Simulation summary

orthorhombic La2Rh3Si5 (space group No. 72) / DFT-r2SCAN / E_f -1.00 eV atom⁻¹
monoclinic AlMg3P3 (space group No. 14) / DFT-r2SCAN / E_f -0.76 eV atom⁻¹
tetragonal GaHf2Sb3 (space group No. 115) / DFT-PBE / E_f -0.44 eV atom⁻¹
rhombohedral lithium antimonate (LiSbO3) (space group No. 148) / DFT-r2SCAN / E_f -1.82 eV atom⁻¹
NiAs-type IrSn / DFT-PBE / E_f -0.20 eV atom⁻¹
trigonal As2I3Si3 (space group No. 149) / HSE06+D3 / E_f -0.21 eV atom⁻¹
monoclinic BiHf2 (space group No. 12), no spin / r²SCAN+rVV10 / E_f -0.20 eV atom⁻¹
tetragonal CrN4Na2Ti (space group No. 82) / DFT-r2SCAN / E_f -0.77 eV atom⁻¹
hexagonal Mo2PbS6Zr (space group No. 193) / DFT-r2SCAN / E_f -1.10 eV atom⁻¹
orthorhombic GeRhTa (space group No. 62) / DFT-r2SCAN / E_f -0.59 eV atom⁻¹
Pt2NiGa (space group P4/mmm), no spin / DFT-r2SCAN / E_f -0.45 eV atom⁻¹
rhombohedral LaS2Y (space group No. 166) / DFT-r2SCAN / E_f -2.35 eV atom⁻¹
tetragonal Ca2FeIO3 (space group No. 129) / r²SCAN+U+rVV10 / E_f -2.44 eV atom⁻¹
monoclinic Nb6S8V (space group No. 10) / DFT-r2SCAN / E_f -1.22 eV atom⁻¹
NaBH4 (space group P42/nmc) / DFT-r2SCAN / E_f -0.38 eV atom⁻¹; vs observed: NaBH4 (Fm-3m): formation enthalpy -191.84 kJ/mol (single crystal, 298.15 K, solution calorimetry)
tetragonal BeGeO4Rb2 (space group No. 82) / DFT-r2SCAN / E_f -2.14 eV atom⁻¹